compound, symmetry, case, functional, remark, surface energy per unit area [J/m^2]
YScCr2O8, I-4m2, "(100) surface, 10.4 Å film", r2SCAN, -, 0.5
La6PtZn5, "Cmmm, #65", "(010) surface, 7.8 Å thin film", r2SCAN, -, 0.9
Nb2Mo3, "R-3m, #166", "(0001) surface, 9.2 Å thin film", HSE06, doubtful: it includes the strain energy of another functional's geometry, 3.6
Be2Zn3SSe4, "I-4m2, #119", "(100) surface, 7.6 Å thin film", HISS, doubtful: it includes the strain energy of another functional's geometry, 0.4
Mg4Sn3, "Immm, #71", "(100) surface, 6.5 Å thin film", PBEsol, -, 0.7
ZrCu2Si2, "I4/mmm, #139", "(100) surface, 5.6 Å thin film", r²SCAN+SOC, doubtful: it includes the strain energy of another functional's geometry, 1.9
NaLi2AgI4, I-42m, "(100) surface, 6.6 Å film", r2SCAN, doubtful: it includes the strain energy of another functional's geometry, 0.3
Hf2RhZn, "P4/mmm, #123", "(110) surface, 9.3 Å thin film", HSE06, doubtful: it includes the strain energy of another functional's geometry, 1.7
HfTiSi, "P4/nmm, #129", "(101) surface, 9.9 Å thin film", rev-vdW-DF2, doubtful: it includes the strain energy of another functional's geometry, 2.8
Mg3ZrPt2, "Pmc21, #26", "(110) surface, 11.2 Å thin film", HSE06, doubtful: it includes the strain energy of another functional's geometry, 1.4
CuAl2AsSe2, "I-4m2, #119", "(100) surface, 5.9 Å thin film", vdW-DF2, doubtful: it includes the strain energy of another functional's geometry, 0.6
YAu3, "Pmmn, #59", "(001) surface, 5.1 Å thin film", PBEsol, -, 1.0
Ba2Au3, R-3m, "(10-11) surface, 12.2 Å film", PBEsol, -, 0.7
Pb2Sn4S3Se3, P-3m1, "(10-10) surface, 10.8 Å film", BEEF-vdW, doubtful: it includes the strain energy of another functional's geometry, 0.3
WNi2, P6/mmm, "(10-10) surface, 14.0 Å film", PBEsol+SOC, -, 3.0
BaCaGa, "P4/nmm, #129", "(101) surface, 4.3 Å thin film", MACE-MPA-0 (machine-learned potential), -, 0.4
B4P2AsSb, "R3m, #160", "(11-20) surface, 6.7 Å thin film", vdW-DF2, doubtful: it includes the strain energy of another functional's geometry, 1.0
Ga2Al2NP3, "P3m1, #156", "(11-20) surface, 5.5 Å thin film", r2SCAN, doubtful: it includes the strain energy of another functional's geometry, 0.7
BaPtGe3, I4mm, "(100) surface, 4.6 Å film", r2SCAN, -, 0.8
strontium phosphide (Sr3P2), "P-3m1, #164", "(10-10) surface, 13.2 Å thin film", WC, doubtful: it includes the strain energy of another functional's geometry, 1.1
Pd8CuGe2, "Immm, #71", "(001) surface, 17.2 Å thin film", SOGGA, doubtful: it includes the strain energy of another functional's geometry, 1.8
Mg3Ga, Pm-3m, "(111) surface, 5.0 Å film", HSE06, doubtful: it includes the strain energy of another functional's geometry, 0.6
PtNiCu6, "C2/m, #12", "(010) surface, 9.1 Å thin film", r2SCAN, -, 1.9
CsCaMnCl6, "C2, #5", "(100) surface, 13.8 Å thin film", N12, doubtful: it includes the strain energy of another functional's geometry, 0.1